Simulation summary

Formula; Case; Theory; Remark; Result
interstitial C near the SiO2 interfaces with the +c and −c polar faces of 4H-SiC (interface model 3); 0.6 Å into the amorphous SiO2 from interface 2, the C face, (000-1), of 4H-SiC against SiO2, bonded to 1 C + 1 O at charge +2, bonded to 1 C + 1 H + 2 Si at charge -2; HSE06; "one site in one model; includes a wider rearrangement of the stack; the defect moves or rebonds away from this site; this method missed its lab check"; "(0/-1) charge transition level above the VBM of 4H-SiC 2.78 eV; 0/-1 ionization level below the CBM of 4H-SiC 0.36 eV; thermodynamic charge-state transition energy (0/-1) measured from the valence band top of amorphous SiO2 5.40 eV; CTL (0/-1) depth below the a-SiO2 CBM 2.08 eV"
oxygen vacancy with H added, close to the interface between Al2O3 and 4H-SiC(0001); 0.8 Å into a-Al2O3 from interface 1 (a-Al2O3 on Si-face (0001) 4H-SiC); HSE06; "one site in one model; a metastable level; the passivant doesn't stay bonded at the defect; this method missed its lab check"; (+3/+2) charge transition level above the VBM of 4H-SiC 0.89 eV